third transition state in the aqueous cleavage of the In-O bond of In(OH)2(H2O)-OSi(OH)3 (a cluster model of a silicate of In) by H2O2 (keeping its O-O bond), 3 further explicit waters, etchant at 1 mol/L, a path on which the metal first binds the new group; at this point: 2 H transfers by B3LYP-D4/C-PCM → In–O_LG distance (LG: leaving group) 2.200 angstrom, magnitude of the imaginary vibrational frequency 659 cm-1